Q: What does r2SCAN+U give for manganese monofluoride (R-3m)?
A: The mean atomic volume is 14.4 Å3/atom.

Q: What does r2SCANh give for lithium orthotitanate (P-43m)?
A: The theoretical band gap Eg is 6.10 eV.